Calculated properties

[HSE06 ΔSCF on r2SCAN+rVV10 geometries] bare Si0.5Ge0.5(100), with buckled dimers (p(2×2)), surface Ge atom (bonded to 2 Si and Ge, and to F of the adsorbate; 0.5 Å below the adsorbate-free surface's top heavy atom) beside reacted SF6 (split into F3S (on Ge), F (on Ge) and 2 × F (on Si)), coverage 0.82 per nm² (remark: its lab check passed, but had no case like this; one random arrangement of the alloy; a 3p hole stands in for the 3d one; other products may be lower): Ge 3d5/2 BE (vs. E_vac of the adsorbate-free surface, one-point calibration to experiment) = 34.69 eV, Ge 3d5/2 chemical shift referenced to the substrate's own Ge 3d5/2 line = 0.75 eV
[HSE06 ΔSCF on r2SCAN+rVV10 geometries] p(2×2) asymmetric-dimer reconstruction of clean Ge(100), surface Ge atom (bonded to 3 Ge, and to C of the adsorbate; 0.5 Å below the adsorbate-free surface's top heavy atom) beside intact adsorbed hexafluoroacetylacetone (enol), adsorbate coverage of 0.78 per nm² (remark: its lab check passed, but had no case like this; a 3p hole stands in for the 3d one): Ge 3d5/2 BE (vs. E_vac of the adsorbate-free surface, one-point calibration to experiment) = 33.86 eV, Ge 3d5/2 chemical shift referenced to the substrate's own Ge 3d5/2 line = 0.04 eV